Calculated properties

r2SCANh gives orthorhombic Ca2HfSnO6 [Amm2] a calculated band gap E_g of 4.47 eV.
SevenNet-l3i5 (machine-learned potential) predicts that cubic perovskite KNiF3 [Pm-3m] (+3% biaxial strain in the (001) plane) has a frequency of the highest optical mode at Γ in the computed cell of 469.7 1/cm, an elastic strain energy of 10.72 meV per atom and an average in-plane stress (tensile positive) of 4.023 GPa.
DFT-PBE predicts that hexagonal Na2AgSn [P63/mmc] (+1.5% uniaxial strain along [0001]) has a mean ε_trans of -0.174 %.
optB86b-vdW predicts that trigonal NbW3S7Se [P3m1] (-1% uniaxial strain along [1-100]) has an average DOS within approximately ±0.4 eV of the Fermi level of 0.192 states/eV per atom.
DFT-PBE predicts that orthorhombic niobium pentoxide [Pmm2] (+1.6% biaxial strain in the (010) plane) has a calculated band gap E_g of 1.32 eV. In experiments on unstrained Nb2O5 (phase not stated), the band gap is 3.4 eV (approximate).
DFT (LDA) predicts that tetragonal NaMnBi [P4/nmm] (+0.75% biaxial strain in the (110) plane) has a directionally averaged hole effective mass (harmonic mean) of 0.248 m0 and a maximum local spin moment of 3.723 μB. When unstrained NaMnBi (PbFCl type, P4/nmm) is measured, the ordered moment is 4.58 μB (for Mn, extrapolated to 0 K).
DFT-PBE gives Ga2AlSbAs2 [Imm2] a V/N of 25.9 Å³/atom.
DFT-PBEsol gives cubic KAg3Li4S4 [P-43m] (remark: without LO-TO splitting) a highest phonon wavenumber at q = 0 (without LO–TO splitting) of 378 1/cm.
DFT-PBEsol gives hcp tantalum a theoretical density of 16.64 g/cm³, a mean distance to the closest neighbouring atom of 2.864 angstrom, an a-axis length of 2.864 angstrom, a unit-cell parameter c of 5.084 angstrom and an average of the 12 shortest interatomic distances from the Ta site of 2.948 angstrom. In experiments on Ta (Im-3m), the density is 16600 kg/m³ (at STP).
RPBE predicts that tetragonal GaAl4Sb5 [I-4] (remark: doubtful) has an effective mass of electrons of 0.07 m0.
revPBE predicts that rhombohedral Mn2ZrTiO6 [R3] (+1.5% biaxial strain in the (0001) plane) has a net spin moment of 0.00 μ_B/atom.
DFT-r2SCAN predicts that scheelite-type zirconium silicate (-2% biaxial strain in the (100) plane) (remark: doubtful) has an effective mass of electrons of 3.91 m0.